DFT results

CaMgCd [Imma], wavelength: 300, thickness: 10
functional: PBEsol, for the best-conducting or the mean polarisation
energy of the lowest plasmon for the best-conducting or the mean polarisation: 10.22 eV